Simulation summary

Ge1 Mn1 Zn1 [#129] by SevenNet-0 (machine-learned potential) (remark: not the ground state; without LO-TO splitting) -> top zone-centre optical mode 228 cm-1
Si3Al5 [Cmmm] by PET-OMAD-S (machine-learned potential) (remark: without LO-TO splitting) -> top zone-centre optical mode 328 cm-1